First-principles data

At the RPBE//r²SCAN+rVV10 level, the reaction Al(CH3)2* → AlCH3* + CH3* (decomposition of an adsorbed fragment; the group's CH3 moves to a surface Ge atom that is three or more bonds from its site, and its Al atom bonds to a surface Ge atom that is two bonds from its site) at the two atoms of one dimer (Ge-Al(CH3)2 and Ge-CH3) on otherwise clean germanium (001)-(2×1) surface (A = 2.56 nm² per surface cell) (remark: r2SCAN+rVV10 missed its lab check on barriers; a state with two lone dangling bonds may have a lower, spin-polarized form) shows a barrier height of 0.69 eV and a reverse reaction barrier of 0.48 eV. At the HSE06 on r²SCAN geometries level, an O atom (bonded to 2 In and 2 Zn at 2.00 to 2.24 Å) in amorphous In-Zn oxide (In:Zn = 1:1) (defect-free, quenched sample 6) (remark: such values missed their lab check; a learned potential made the glass; the sign means little, as η is near 1) shows a ¹⁷O quadrupole coupling C_Q (eQV_zz/h) of -2.41 MHz. At the r²SCAN with HSE06 band edges level, an interstitial manganese atom (Mn_i) in InAl3P4 (P-43m) (ordered phase of the alloy) (remark: a lower state may be missing) shows a highest thermodynamically stable charge state of 2 e and a minimum stable charge q_min of 0.00 e. According to ωB97M-V/SMD//B3LYP-D4, the aqueous cleavage of the Si-N bond of Si(OSi(OH)3)(OH)2-NHSiH3 (a cluster model of nitride with silica on it) by OH⁻ with N(CH3)4⁺ (3 further explicit waters, etchant at 1 mol/L, its parts already together, associative path) (remark: this method missed its lab check) has an electronic energy of the reactant complex relative to the isolated reactants of -120.3 kJ/mol, a ΔE_elec of TS1 (Si–O formation, H transfer) vs. separated reactants of -77.9 kJ/mol, a ΔE_elec of the first intermediate (adduct) vs. separated reactants of -103.8 kJ/mol, an electronic energy of TS2 (H transfer) relative to the separated reactants of -67.8 kJ/mol, an electronic energy change on forming the second intermediate (an adduct) from the isolated reactants of -102.2 kJ/mol and an electronic energy of the third transition state (Si–N bond breaking) with respect to the separated reactants of -94.7 kJ/mol. According to HSE06 on r²SCAN geometries, hexagonal GaN (P63mc) with F substituting for 2.78% of the N atoms (1.2×10²¹ cm⁻³) (neutral dopant array, unrelaxed cell (undoped r2SCAN lattice), site symmetry m, SOC off) (remark: not checked against measurements; another form is close in energy, and other methods may prefer it) has an energy separation of filled and empty bands in the doped crystal at the calculated k-points of 1.994 eV. According to PBE0-D4//rev-vdW-DF2, the sublimation Mg4(OiPr)4(Me)4(s) → Mg4(OiPr)4(Me)4(g) (molecular crystal, space group P2/c, 2 formula units per primitive cell) (remark: the same calculation in rev-vdW-DF2 missed its lab check on differences between like compounds) has a static-lattice sublimation energy of 120.6 kJ/mol, an enthalpy of sublimation at 298 K of 118.1 kJ/mol and a D4 dispersion correction to the static sublimation energy of 127.3 kJ/mol. At the HSE06-D3(BJ)//r²SCAN+rVV10 with a CCSD(T) cluster correction level, the etch step (*O)SiF3 + HF(g) + NH3(g) → *OH + NH3(g) + SiF4(g) (HF breaking the last Si-O back bond, with NH3 as the proton's relay; once the site has reacted with 2 HF) on (10-10) α-quartz SiO2 bearing 7.6 vicinal OH groups per nm² (simulation cell of 1.31 nm²) (remark: r2SCAN+rVV10 missed its lab check on barriers; a better way to the gas may need less; a higher saddle may lie on the way; a proton is already shared or passed in the adsorbed state) shows an overall barrier height (greatest energy of any state above any preceding one, desorption steps included) of 1.48 eV. According to PW6B95-D3(BJ)//ωB97X-D3(BJ), NbH2F3 + BH3 → NbH3F2 + BH2F (gas-phase ligand exchange) (remark: not checked against measurements) has a molar reaction enthalpy ΔrH at T = 298 K of -25.9 kJ/mol.